First-principles data

hexagonal NbRu₅ (space group P6̄2m) by GGA-PBEsol -> elastic tensor component C33 601.5 GPa, elastic tensor component C44 165.8 GPa, Poisson's ratio νH in the Hill approximation 0.271, longitudinal sound velocity vl (polycrystalline) 6.682 km s⁻¹, polycrystalline transverse sound velocity 3.745 km s⁻¹, Debye temperature (elastic) 515.1 K
tetragonal NiAu₂Zn (space group P4mm) by r2SCAN+rVV10 -> electronic density of states near the Fermi level (within about 0.2 eV) 0.406 states/eV per atom, average vF 7.203 10⁵ m/s